DFT results

HSE06 ΔSCF on r2SCAN+rVV10 geometries run on clean Si(100)-p(2×2) surface with asymmetric dimers, surface Si atom (bonded to 3 Si, and to C of the adsorbate; 0.3 Å below the adsorbate-free surface's top heavy atom; one of 2 alike) beside intact adsorbed aniline, adsorbed at an areal density of 0.85/nm² finished: E_B(Si 2p3/2) (adsorbate-free surface E_vac = 0, calibrated to one experimental line) = 104.49 eV, ΔE_B(Si 2p3/2) relative to the substrate line = 0.19 eV